formula, symmetry, case, functional, remark, result
tetragonal HfTa2N(100) slab, "P4/nmm, tetragonal", 8.1 Å thick film, r2SCAN, -, E_vac − EF 3.59 eV
D022 TiAl3, -, "substitutional Au on the Al site (Au_{Al}) (site 1 of 2), 1 in every 27 substituted", SevenNet-0 (machine-learned potential), -, energy of substitution -0.17 eV
rhombohedral SrMg2YAu4, "R-3m, rhombohedral", "neutral Au antisite on the Mg site (Au_{Mg}), 32-atom cell, μi = μi(pure element)", PBEsol, -, E_form 0.29 eV
MnNiCu2, I-4m2, -, PET-OMat-S (machine-learned potential), -, compression modulus 138 GPa
orthorhombic ordered Mg0.5Cd0.5S(010) slab, "Pmc21, orthorhombic", 7.0 Å thick film, HISS, -, VBM depth below vacuum 7.41 eV
rhombohedral Pt4CuSe8, "R-3m, rhombohedral", "substitutional S on the Se site (S_{Se}) (3-fold site), 1 in every 16 substituted", vdW-DF3-opt1, doubtful: it includes the strain energy of another functional's geometry, energy of substitution -0.14 eV
FeSi2, Cmce, "Au substituting for Fe (site 2 of 2), 1 in 8", PBEsol, doubtful, energy of substitution 3.24 eV
monoclinic KCu2NbSe4, "Pm, monoclinic", "substitutional Ni on the Cu site (Ni_{Cu}) (site 2 of 2), 1 in every 8 substituted", HSE06, -, a 5.731 Å; length of lattice vector b 7.830 Å; c lattice constant 10.05 Å; ⟨d⟩ from the doped site to its 4 NNs 2.429 Å; ΔV_atom/V_atom -0.194 %
orthorhombic Co4Pt3Ni(010) slab, "Immm, orthorhombic", 3.7 Å thick film, PBEsol, -, density of states within about 0.2 eV of the Fermi energy 1.299 states/eV per atom; spin polarisation near the Fermi level -67.31 %; maximum local spin moment 2.004 Bohr magnetons
tetragonal BaZn2AlGe, "I4mm, tetragonal", -, MACE-MPA-0 (machine-learned potential), -, isotropic shear modulus μ (Hill approximation) 29.92 GPa; aggregate Young's modulus Y (VRH) 74.63 GPa; elastic tensor component C11 85.82 GPa; elastic tensor component C12 21.76 GPa; elastic tensor component C13 37.70 GPa; elastic tensor component C33 76.80 GPa
trigonal Pt2Si, "P31m, trigonal", "substitutional Mg on the Si site (Mg_{Si}) (site 1 of 2), 1 in every 9 substituted", HSEsol, -, density of states within about 0.4 eV of the Fermi energy 0.218 states/eV per atom
NaSrCuF6, P312, -, r2SCAN, -, a 5.435 Å; c lattice constant 5.066 Å
Ba3SrTa2O9, P63/m, "neutral Sr-on-Ta antisite, 30-atom cell", optB88-vdW, "doubtful: the cell, or its vacuum, may be too small for this result", computed largest spacing between adjacent energy levels near the Fermi level 2.788 eV; computed E_LUMO − E_HOMO 0.334 eV
In2GaAlSb4, Pm, "neutral Al vacancy (site 2 of 2), 32-atom cell, from the pure elements", PET-OMAD-S (machine-learned potential), -, E_form 2.15 eV
triclinic NaIBr3, "P-1, triclinic", -, GW (G0W0@r²SCAN), -, computed minimum vertical band gap 3.362 eV
monoclinic In4Ga2Te3Se3, "Cm, monoclinic", -, HSE06+D3, -, computed band gap Eg 0.97 eV
Ag2HgGeTe2S2, C2, -, r2SCAN, -, average volume per atom 27.5 A^3/atom
tetragonal B3N2P(100) slab, "I-4m2, tetragonal", 8.3 Å thick film, HSE06, -, VBM depth below vacuum 5.10 eV
PdSnS4, P2/m, -, r²SCAN+D3(BJ), -, computed minimum vertical band gap 0.939 eV
triclinic MgMnVP2O8F2, "P-1, triclinic", "neutral vanadium self-interstitial, periodic cell with 30 atoms", revPBE0, -, computed E_LUMO − E_HOMO 2.454 eV; total spin moment ms of the cell 17 Bohr magnetons; maximum local spin moment 4.608 Bohr magnetons
Hf2ZrN2, R3m, -, PBEsol, without LO-TO splitting, ω_max(Γ) 502 cm-1
rhombohedral ScZr2Rh4Zn, "R-3m, rhombohedral", -, PBEsol, -, density of states within about 0.2 eV of the Fermi energy 0.627 states/eV per atom
tetragonal Ba5Sr4Mg, "P4/mmm, tetragonal", -, SevenNet-l3i5 (machine-learned potential), without LO-TO splitting, ω_max(Γ) 150 cm-1
Al4CO4, Cmc21, "Ti substituting for Al (site 2 of 3), 1 in 24", GW (G0W0@r²SCAN), -, computed largest spacing between adjacent energy levels near the Fermi level 3.457 eV; computed E_LUMO − E_HOMO 1.879 eV